model structure 3 for the SiO2-on-Si(001) system, Si atom (bonded to 1 O at 1.64 Å and 3 Si at 2.33 to 2.35 Å; 2.9 Å from the defect's centre; 2.4 Å into the Si from the interface) at a regular Si-Si bond with added F (charge -1; 0.4 Å into the Si from the interface) in a stack by PBEsol ΔSCF on HSE06 geometries (remark: atoms' shifts narrowly missed their lab check; one small model of the interface; the passivant doesn't stay bonded at the defect; the named bond stays whole, and another breaks; the frozen core made Si's shifts 12% too large in test molecules) -> core-level Si 2p binding-energy shift (relative to the mean line inside the Si without the defect) 0.19 eV, initial-state part of the Si 2p shift (relative to the mean line inside the Si without the defect) -0.17 eV, final-state (screening) part of the Si 2p shift (relative to the mean line inside the Si without the defect) 0.36 eV
parallel bilayer InSe sliding from the AbbA BccB to the AbbA CaaC configuration, stacking written from the bottom layer up, anion sites capitalized by r2SCAN+rVV10 (remark: this method missed its lab check) -> width of a shear domain wall (Frenkel-Kontorova model) 3.61 nm